Calculated properties

According to r2SCAN+U+rVV10, Bi2FePdO6 (space group P1) has an E_form of -1.26 eV atom⁻¹. At the r2SCAN meta-GGA level, the (11-21) ThMn2Al3 surface (space group P6/mmm, no. 191) shows a workfunction of 4.03 eV. At the HSE06 hybrid DFT level, Y3BO3N2 (space group Pmmm, no. 47) shows a calculated bandgap of 3.82 eV. At the r2SCAN+rVV10 level, Pd2HgPb (space group Fm-3m, no. 225) shows a density of 13.97 g/cm³, a decomposition energy (negative if stable) of 51 meV/atom, a cohesive energy Ec of 3.41 eV atom⁻¹ and a N(EF) of 0.30 per eV per atom. According to r2SCAN meta-GGA, TiRuTeO7 (space group P21/c, no. 14) has a mean atomic volume of 10.9 Å³/atom. According to r2SCAN meta-GGA, Hf4Fe7Co (space group P-62m, no. 189) has a magnetic polarization (J = μ_0M) from r2SCAN of 0.99 T. According to r2SCAN meta-GGA, TiV2C (space group P4/nmm, no. 129) has a mean atomic volume of 12.2 Å³/atom. According to HSEsol, CsLi3TiS4 (space group P-43m, no. 215) has an E_form of -1.47 eV atom⁻¹. At the DFT-LDA level, PaPt2Sn (space group P63/mmc, no. 194) shows a calculated bandgap of 0.00 eV. At the r2SCAN meta-GGA level, the (001) surface of Lu2TiTa2Ru10Sn5 (space group I4/mmm) shows a surface energy of 2.06 J/m^2. According to r2SCAN meta-GGA, In2Sn3Si2 (space group Cmcm, no. 63) has a net spin moment of 0.00 Bohr magnetons per atom. At the r2SCAN+rVV10 level, GeAs2S5 (space group Pba2, no. 32) shows a mean atomic volume of 24.0 Å³/atom. According to r2SCAN+DMFT at 600 K with a fixed double counting, paramagnetic, TiCrGe (space group P-62m, no. 189) (double counting: fixed, bands: r2scan, kelvin: 600) has a DMFT gap in the paramagnetic phase of 0.0 eV, a largest PM-state long-lived site magnetic moment along one axis calculated with DMFT of 0.93 μB and a largest single-axis instantaneous local moment from dynamical mean-field theory of 2.14 μB. According to r2SCAN+U+rVV10, MoBr3 (space group P63/mcm, no. 193) has a density of 4.66 g/cm³ and a decomposition energy (negative if stable) of 31 meV/atom. As measured, it has a density of 4.89 g/cm³ (hexagonal, 298 K). According to the RPA on a reaction (on r2SCAN's orbitals), arsenopyrite-type RhP2 (reaction: uptake_O2) has a RPA energy released on O2 uptake of 5.31 eV per molecule. At the r2SCAN meta-GGA level, Mn2CoGeN (space group P4/mmm) shows a mean atomic volume of 12.1 Å³/atom. According to r2SCAN meta-GGA, YZn2MoO6 (space group P1, no. 1) (remark: the magnetic order is undecided) has a net spin moment of 0.00 Bohr magnetons per atom. According to r2SCAN+U+rVV10, Co2SnF6 (space group C2/c, no. 15) has a density of 5.14 g/cm³. According to r2SCAN+U, CuTiO3 (space group P-1, no. 2) has a density of 5.01 g/cm³ and a decomposition energy (negative if stable) of 55 meV/atom. According to the learned potential PET-OMATPES, at its own relaxed structure and not DFT's, Ca2MnAlN3 (space group Cmcm, no. 63) has a volume V after geometry optimisation with a machine-learned force field of 13.84 Å³/atom, a MLIP formation energy (MLIP-relaxed structures) of -0.970 eV atom⁻¹ and an energy relative to competing phases from a machine-learning potential at its own optimized geometries of 189 meV/atom. According to HSE06 hybrid DFT, Ba2Sr2BiSbTe (space group P212121, no. 19) has a calculated bandgap of 1.73 eV. According to r2SCAN meta-GGA, Co2NbIn (space group Fm-3m, no. 225) has a max. atomic moment of 1.23 μB, a magnetization of 0.40 T, a magnitude of the spin polarization at the Fermi level of 95 % and an energy advantage of parallel spin alignment over the best alternative arrangement of 29 meV per magnetic atom. According to HSE06 hybrid DFT, CaCO3·5H2O (space group Cc) has a calculated minimum direct band gap of 6.69 eV. At the r2SCAN meta-GGA level, TiCr2GaC2 (space group P63/mmc, no. 194) (ISPIN = 1) shows a mean atomic volume of 10.7 Å³/atom.